We ran DFT (LDA) on ordered Nb$_2$CSe$_{0.5}$S$_{0.5}$Te (Cm, monoclinic) (remark: doubtful: it includes the strain energy of another functional's geometry) and found that its ΔE$_{mix}$ vs. P3m1 Nb$_2$CSTe and P3m1 Nb$_2$CSeTe is 0.505 meV/atom.